Simulation summary

r2SCAN on HSE06 geometries run on zinc-blende GaP in F-43m, Cd on Ga's site next to interstitial H, charge -1, spin 1/2, about C3v symmetry, nucleus: P with 3 Ga at 2.32 to 2.33 Å and 1 Cd at 2.50 Å, 5.6 Å from the atom with the most spin, mean of 3 alike (remark: this charge is never the stable one; the isotropic part lacks core polarization) finished: ³¹P isotropic hyperfine interaction a_iso = 48.2 MHz, ³¹P anisotropic hyperfine coupling constant b (A∥ = a + 2b) = 4.40 MHz
ωB97M-V/SMD//B3LYP-D4 run on aqueous Si-H bond oxidation of SiF3-H by H2O2 (with HF), 3 further explicit waters, etchant at 1 mol/L, its parts already together, multistep oxidation (remark: this method missed its lab check) finished: ΔE_elec of the reactant complex vs. separated reactants = -21.1 kJ/mol, ΔE_elec of TS1 (Si–O formation, H transfer) vs. separated reactants = -9.9 kJ/mol, ΔE_el(separated reactants → intermediate adduct) = -26.5 kJ/mol, electronic energy of transition state 2 with respect to the isolated reactants, H-O formation, Si-H cleavage and O-O cleavage = 35.4 kJ/mol, electronic energy of the product complex relative to the isolated reactants = -543.6 kJ/mol
r2SCAN on HSE06 geometries run on polar orthorhombic hafnia in Pca2_1, Lu-on-Hf substitution (Lu_Hf), charge 0, spin 1/2, about C1 symmetry, nucleus: O with 3 Hf at 2.12 to 2.24 Å and 1 O at 2.34 Å, with the most spin (remark: a lower, rearranged state exists; the defect's images may have set the spin's place; the electron may be partly the host's own) finished: ¹⁷O quadrupolar coupling constant C_Q = -6.72 MHz, net spin within the atom's Voronoi cell = 0.462 electrons
HISS run on V_O near an interface of HfO2/SiO2/Si(001), 0.3 Å into the Si from interface 1, the upper (001) face of Si against SiO2, total charge 0, reaction: Si-Si + NH3 → Si-NH2 + H-Si (remark: one path at one site in one model; the molecule starts bonded to another atom; not checked against measurements) finished: E_IS relative to neutral site + NH3(g) = -1.80 eV
r2SCAN+rVV10 run on α-cristobalite SiO2(101) with 4.9 single silanols per nm², reaction O-SbBr2* + H2O → O-SbBr(OH)* + HBr (co-reactant's ligand exchange; following O-H* + SbBr3 → O-SbBr2* + HBr; the grafted Sb is bonded to one O of the surface), 1.63 nm² cell finished: new Sb-O bond length in the product = 1.94 Å, new H-O bond length in the product = 0.98 Å
TASK run on Zr_Al near the a-ZrO2/a-Al2O3 interface, 1.0 Å into the amorphous Al2O3 from interface 1, at a site bonded to 5 O (remark: one site in one model; shallow levels aren't counted) finished: energetically favored charge state with the Fermi level at the top of the valence band of amorphous ZrO2 = 1 e, defect charge state with the Fermi level at the conduction band edge of amorphous ZrO2 = -1 e
HSE06 on r2SCAN geometries run on amorphous In-Zn oxide (In:Zn = 1:2), Zn atom (with a share of the trapped electrons; neighbours O at 2.09, 2.10 and 2.12 Å; nearest metal Zn at 2.61 Å; 1.65 Å from the defect) at an O vacancy holding one H (charge -1; as H on metal; the missing O was bonded to 4 Zn; nearest metals Zn at 1.6 Å, Zn at 1.6 Å, Zn at 1.8 Å, Zn at 2.1 Å and Zn at 3.3 Å) (remark: such values missed their lab check; a learned potential made the glass; it may ionize in a larger cell; metals trap two of the electrons, and in HSE06 such forms are almost never as stable as charge +1; the sign means little, as η is near 1) finished: ⁶⁷Zn quadrupole coupling C_Q (eQV_zz/h) = -10.8 MHz, EFG tensor asymmetry = 0.89
ωB97M-V/SMD//B3LYP-D4 run on first TS on the Si–O cleavage pathway for water attack on the SiO2 model cluster SiF3-OSiH3 in aqueous solution, no further explicit waters, etchant at 1 mol/L, associative path; at this point: Si-O forms finished: Wiberg bond order between the central Si and the leaving O = 0.77, IAO partial charge of the central Si = 2.09 e, IAO-derived partial atomic charge on the O being displaced = -1.02 e, Wiberg bond index (WBI) for the incipient Si–O bond = 0.20
HSE06 on r2SCAN geometries run on InGaZnO4 (amorphous), O atom (bonded to 1 In and 2 Zn; 2.97 Å from the defect) at an O vacancy with one H 2.2 Å away (charge -1; as H on metal; the missing O was bonded to 1 In, 1 Ga and 1 Zn; the metals nearest to the vacant site are In at 1.6 Å, Ga at 1.7 Å, Zn at 2.5 Å, Zn at 2.7 Å and Ga at 3.7 Å) (remark: such values missed their lab check; a learned potential made the glass; metals trap two of the electrons, and in HSE06 such forms are almost never as stable as charge +1; the sign means little, as η is near 1) finished: nuclear quadrupole coupling constant C_Q of ¹⁷O = 4.87 MHz
r2SCAN-D4/SMD//B3LYP-D4 run on reaction of the NH2O⁻ anion with GeH(OH)2–SiH3 (model compound for SiGe) that cleaves the Ge–Si linkage in water, 3 further explicit waters, etchant at 1 mol/L, associative path (remark: this method missed its lab check) finished: relative Gibbs energy of the post-reaction complex (25 °C, separated reactants as zero) = -22.2 kJ/mol
ωB97M-V/SMD//B3LYP-D4 run on acid-mediated (H3O⁺) hydrolytic scission of the Si–O bond in aqueous Si(OH)3-OSn(OH)3 (a molecular model of tin silicate), 3 further explicit waters, etchant at 1 mol/L, an alternative to the lowest path found, associative path (remark: this method missed its lab check; the metal has fewer neighbors than in many solids, so may react far more easily than its film; the metal may hold too few waters; forms with a further bridge, which can be much lower, were left out) finished: Gibbs free energy barrier at 25 °C (largest rise from the reactants or any preceding minimum) = 64.5 kJ/mol
DFT (r2SCAN) run on Ga2O3 (amorphous), O atom (bonded to 3 Ga; 2.74 Å from the defect) (the lower in shift of 2 such) at interstitial H (charge -1; as H on metal; nearest metals Ga at 1.6 Å, Ga at 1.8 Å, Ga at 2.8 Å, Ga at 2.8 Å and Ga at 3.0 Å) (remark: not checked against measurements; a learned potential made the glass; usually not the lowest form at this charge; includes a lasting rearrangement of the glass; without the cell's charged background, about 0.2 eV higher per unit of positive charge; with the core hole its sign may differ) finished: initial-state O 1s core-level shift (CLS) from the mean O binding energy in the defect-free film = -0.49 eV, initial-state contribution to the O 1s binding energy shift, referenced to the same atom with no defect present = 0.18 eV
DFT (r2SCAN) run on hexagonal silicon carbide in P6_3mc, interstitial Li at the Si core of the vacancy-type Frank partial dislocation, 4H polytype, Burgers vector 1/4[0001], line along ⟨11-20⟩, fault plane (0001), lowest core structure found, one defect per 12.3 Å of line finished: distance between lithium and its closest atom in the bulk, charge +1 = 1.89 Å, Lowdin charge of Li, bulk defect in charge state +1 = 0.79 e
r2SCAN on HSE06 geometries run on wurtzite aluminum nitride in P6_3mc, Zr-Y pair (Zr_Al–Y_Al), charge -1, spin 1, about Cs symmetry (remark: sensitive to the k-mesh) finished: total spin population on the Al atoms = 0.29 electrons, total spin population on the N atoms = 0.48 electrons, total spin population on the Y atoms = 0.34 electrons, total spin population on the Zr atoms = 0.89 electrons
r2SCAN+rVV10//rev-vdW-DF2 run on reaction Ta(NH3)Cp2* → TaCp2* + NH3* on N-terminated ε-TaN(10-11) (remark: this method puts whole depositions too far uphill) finished: surface reaction energy ΔE, each adsorbate in its own cell = -1.20 eV
DFT (r2SCAN) run on Si in Fd-3m, Cu on Si's site at the Lomer edge dislocation, Burgers vector 1/2⟨110⟩, line along ⟨110⟩, glide plane (001), core structure: 5/7 ring, one defect per 15.4 Å of line (remark: the crystal between the cell's cores is strongly sheared) finished: d_NN(Cu) at the dislocation core, q = -1 = 2.26 Å, Löwdin atomic charge of Cu at the dislocation core (defect charge state -1) = 0.78 e, distance of the lowest-energy site from the dislocation core centre, charge state -1 = 8.5 Å, excess Voronoi volume of its most stable site in the clean dislocation core, for charge state -1 = 1.3 %
LAK on r2SCAN geometries run on amorphous Ga-Zn mixed oxide with a molar Ga-to-Zn ratio of 1:5, Zn atom (bonded to 3 O; to 4 O without the defect; 2.38 Å from the defect) at an O vacancy holding one H (charge +1; as H on metal; the missing O was bonded to 1 Ga and 3 Zn; nearest metals Zn at 1.9 Å, Ga at 2.0 Å, Zn at 2.0 Å, Zn at 2.4 Å and Zn at 3.1 Å) (remark: such values missed their lab check; a learned potential made the glass) finished: ⁶⁷Zn quadrupole coupling C_Q (eQV_zz/h) = 47.5 MHz
DFT (r2SCAN) run on Ga-doped polar orthorhombic ZrO2 (Pca2₁) with Ga on 6.25% of cation sites and charge-compensating vacancies on 1.56% of O sites, (001) film at -2% biaxial strain, one quasi-random Zr30Ga2O63 cell, uniform polarization reversal with the polar and spacer layers swapping roles (remark: the same calculation in r2SCAN+rVV10 missed its lab check; probably an upper bound; real films switch at far lower fields) finished: forward intrinsic coercive field (maximum-slope estimate from the switching path) = 7.1 MV/cm, theoretical intrinsic coercivity from the steepest slope of the polarization-reversal path, backward = 3.9 MV/cm
LAK on r2SCAN geometries run on amorphous Ga-Zn mixed oxide with a molar Ga-to-Zn ratio of 2:1, O atom (bonded to 2 Ga and 1 Zn; 2.73 Å from the defect) at an O vacancy holding one H (charge +1; as H on metal; the missing O was bonded to 2 Ga and 1 Zn; nearest metals Ga at 1.8 Å, Zn at 2.1 Å, Ga at 2.7 Å, Ga at 3.6 Å and Ga at 3.6 Å) (remark: such values missed their lab check; a learned potential made the glass) finished: nuclear quadrupole coupling constant C_Q of ¹⁷O = 5.02 MHz
r2SCAN+rVV10 run on GeH4 adsorbate on a bare hexagonal La2O3(0001) slab, coverage 0.83 per nm², intact (remark: not checked against measurements) finished: E_ads (negative for stable adsorption) = -0.31 eV
DFT (r2SCAN) run on cubic rhodium aluminide in Pm-3m, vacancy-assisted Cd migration, on Al's site, paired with a vacancy of Al, rich limits set by the pure elements or spontaneous vacancies, ignoring other compounds (remark: this method missed its lab check; diffusion in real samples may be far faster) finished: activation energy of diffusion with equilibrium vacancies, Rh-rich = 2.26 eV, activation energy of diffusion with equilibrium vacancies, Al-rich = 4.05 eV
rev-vdW-DF2 run on clean GaN(10-10) surface, ordered monolayer of the phosphonic acid C6H6F9O3P (R-PO(OH)2 → RPO3H* + H*, R = 1H,1H,2H,2H-perfluorohexyl, H* on a surface anion), 2.03 molecules per nm², 1 per cell (remark: this kind of calculation missed its lab check; such tilts were far too large; protons moved, so the layer isn't quite the equation's product) finished: chain tilt angle from the surface normal = 71 deg
a mean-field microkinetic model on rev-vdW-DF2 (worse than guessing on published processes) run on thermal ABC-type ALD of Mo5Si3 (A = MoI4, B = SiCl4, C = H2) on Si-terminated Mo5Si3(110), doses: 10 Pa for 2 s then 100 Pa for 10 s then 100 Pa for 10 s, with 5 s purges (remark: this model missed its lab check; growth from the precursor alone may be false; no growth of Mo5Si3; that may be false, as this functional puts deposition too far uphill) finished: net Mo loading per cycle at T = 100 °C = 0.00 atoms/nm², net Si loading per cycle at T = 100 °C = 0.00 atoms/nm², net Mo loading per cycle at T = 200 °C = 0.00 atoms/nm², net Si loading per cycle at T = 200 °C = 0.00 atoms/nm², net Mo loading per cycle at T = 300 °C = 0.00 atoms/nm², net Si loading per cycle at T = 300 °C = 0.0068 atoms/nm²
DFT (r2SCAN) run on amorphous In-Ga oxide (In:Ga = 1:5), Ga atom (bonded to 4 O; 3.25 Å from the defect) at interstitial H (charge -1; as H on metal; nearest metals Ga at 1.5 Å, Ga at 2.2 Å, Ga at 2.6 Å, Ga at 3.2 Å and Ga at 3.3 Å) (remark: not checked against measurements; a learned potential made the glass; usually not the lowest form at this charge; without the cell's charged background, about 0.2 eV higher per unit of positive charge; with the core hole its sign may differ) finished: initial-state Ga 1s core-level shift (CLS) from the mean Ga binding energy in the defect-free film = -0.14 eV, initial-state contribution to the Ga 1s binding energy shift, referenced to the same atom with no defect present = -0.03 eV